{"formula": "post-perovskite CaO3Pt", "case": "(001) surface plane, top layer O, then Pt, from the bulk band edges", "xc": "HSE06 hybrid DFT", "E_vac − E_CBM [eV]": 4.41}